DFT results

formula & symmetry & theory & remark & mixing energy relative to ZrHfSiO6 and ZrPbSiO6 in the P2 structure [meV per atom] \\
\hline
PbHfZr2Si2O12 & C2 & DFT (PBEsol) & doubtful: the cell and its end members may not have kept one structure & -0.239 \\